Formula, Symmetry, Theory, Result
Hf2ZnGa, P4/mmm, PBEsol, stiffness matrix element C13 100.2 GPa; stiffness matrix element C33 162.1 GPa; stiffness matrix element C44 89.53 GPa; direction-averaged ωp 4.527 eV; ab-plane unscreened plasma frequency 5.177 eV; Drude plasma energy ħω_p along the c axis 2.808 eV
MnNi2Zn4, "R-3m, no. 166", PBEsol, stiffness matrix element C13 39.06 GPa; stiffness matrix element C33 145.6 GPa; stiffness matrix element C44 31.13 GPa; maximum spin magnetic moment on a single atom 3.300 Bohr magnetons; Voigt-Reuss-Hill Poisson ratio ν_VRH 0.325; aggregate compressional wave velocity VP 4.447 km/s